Crystal, Space group, Method, Result
Ti3Co3RuAl, C2221, r²SCAN, average distance between Co and its 8 nearest neighbours 2.577 Å
VPd5As, P4/mmm, HSE03, density of states within about 0.4 eV of the Fermi energy 0.285 states/eV per atom; spin polarisation in the vicinity of the Fermi level 36.56 %; largest local magnetic moment (spin contribution) 2.036 μ_B